We ran HLE16 on Bi substituting for Y (site 2 of 2) in Y2ZnO4 (C2/m) (1 in 8) and found that its calculated widest gap in the density of states around E_F is 4.099 eV and its calculated electronic gap between occupied and empty levels is 4.099 eV.
We ran HSE06 on a Hg-for-Ag substitution in calcium silver sulfide (CaAg₂S₂) (P3̄m1) (1 in 18) and found that its calculated widest gap in the density of states around E_F is 0.832 eV, its calculated electronic gap between occupied and empty levels is 0.316 eV, its net μ_spin per cell is 1 μ_B and its highest spin moment of any atom is 0.227 μ_B.